DFT results

DFT-r2SCAN predicts that Zn replacing Sn (Zn_Sn) in rutile SnO2 (P42/mnm, no. 136) (q = -2) (remark: such values missed their lab check, which had only other elements) has a mean initial-state Sn 3d binding energy shift of 2 atoms at 3.1 Å from the defect centre, relative to the pristine crystal of -0.98 eV and a mean initial-state Sn 3d binding energy shift of 3 atoms at 3.7 Å from the defect centre, relative to the pristine crystal of -0.74 eV.